Simulation summary

* Cu4Pt3 [R3m, No. 160]: DFT (PBEsol) electronic density of states near the Fermi level (within about 0.2 eV) 0.491 states/eV per atom
* Bi4La5Sb [I4/m, No. 87], -2% uniaxial strain along [001]: DFT (r2SCAN) cell volume per atom 36.1 Å3/atom